a-InGaZnO4 (low density, 5.53 g/cc), Ga atom (bonded to 4 O; 3.07 Å from the defect) at an O vacancy holding two H (charge +2; as one H on metal and a hydroxyl; the missing O was bonded to 4 In; nearest metals In at 2.3 Å, In at 2.3 Å, In at 2.3 Å, In at 2.6 Å and Ga at 3.6 Å); LAK on r2SCAN geometries (remark: such values missed their lab check; a learned potential made the glass); ⁷¹Ga quadrupole coupling C_Q (eQV_zz/h) 16.1 MHz
non-crystalline In–Ga–Zn oxide with [In]:[Ga]:[Zn] = 1:3:2, Ga atom (bonded to 5 O; 3.98 Å from the defect) at interstitial H (charge -1; as H on metal; nearest metals Zn at 1.8 Å, In at 1.8 Å, Ga at 2.6 Å, Zn at 2.9 Å and Zn at 3.0 Å); LAK on r2SCAN geometries (remark: such values missed their lab check; a learned potential made the glass; usually not the lowest form at this charge); ⁷¹Ga quadrupole coupling C_Q (eQV_zz/h) -14.8 MHz
a-In-Ga-O (cation ratio In:Ga = 1:5), Ga atom (bonded to 5 O at 1.82 to 2.18 Å), defect-free, melt-quenched sample 2; r2SCAN with semicore states (remark: such values missed their lab check; a learned potential made the glass; the sign means little, as η is near 1); ⁷¹Ga quadrupole coupling C_Q (eQV_zz/h) -22.2 MHz
amorphous Ga2O3, Ga atom (bonded to 4 O; 2.43 Å from the defect) at an O vacancy holding two H (charge +2; as one H on metal and a hydroxyl; the missing O was bonded to 3 Ga; nearest metals Ga at 1.8 Å, Ga at 1.9 Å, Ga at 2.4 Å, Ga at 3.1 Å and Ga at 3.5 Å); r²SCAN (remark: such values missed their lab check; a learned potential made the glass); ⁷¹Ga quadrupole coupling C_Q (eQV_zz/h) -13.1 MHz; ηQ 0.74
non-crystalline In–Ga–Zn oxide with [In]:[Ga]:[Zn] = 1:4:1, Ga atom (bonded to 4 O; 3.88 Å from the defect) at interstitial H (charge +1; as a hydroxyl; nearest metals In at 2.5 Å, In at 2.7 Å, Ga at 3.0 Å, In at 3.2 Å and In at 3.3 Å); r²SCAN (remark: such values missed their lab check; a learned potential made the glass); ⁷¹Ga quadrupole coupling C_Q (eQV_zz/h) -18.0 MHz; ηQ 0.68
amorphous In-Ga-Zn oxide (In:Ga:Zn = 1:3:6), Ga atom (bonded to 4 O; 3.58 Å from the defect) at interstitial H (charge -1; as a hydroxyl; nearest metals Zn at 2.5 Å, Ga at 2.5 Å, In at 2.6 Å, Zn at 2.6 Å and Zn at 2.9 Å); HSE06 on r2SCAN geometries (remark: such values missed their lab check; a learned potential made the glass; metals trap two of the electrons, and in HSE06 such forms are almost never as stable as charge +1; includes a lasting rearrangement of the glass); ⁷¹Ga quadrupole coupling C_Q (eQV_zz/h) -12.1 MHz
a-In-Ga-O (cation ratio In:Ga = 2:1), Ga atom (bonded to 4 O; 2.72 Å from the defect) at an O vacancy holding one H (charge +1; as H on metal; the missing O was bonded to 2 In and 1 Ga; nearest metals In at 2.0 Å, In at 2.1 Å, Ga at 2.8 Å, In at 3.1 Å and Ga at 3.2 Å); LAK on r2SCAN geometries (remark: such values missed their lab check; a learned potential made the glass; includes a lasting rearrangement of the glass); ⁷¹Ga quadrupole coupling C_Q (eQV_zz/h) -20.2 MHz
a-Ga-Zn-O (cation ratio Ga:Zn = 1:1), Ga atom (bonded to 4 O; to 5 O without the defect; 2.12 Å from the defect) at an O vacancy (charge +2; the missing O was bonded to 1 Ga and 3 Zn; nearest metals Ga at 2.1 Å, Zn at 2.2 Å, Zn at 2.2 Å, Zn at 2.2 Å and Ga at 3.0 Å); r²SCAN (remark: such values missed their lab check; a learned potential made the glass; includes a lasting rearrangement of the glass); ⁷¹Ga quadrupole coupling C_Q (eQV_zz/h) -24.5 MHz; ηQ 0.56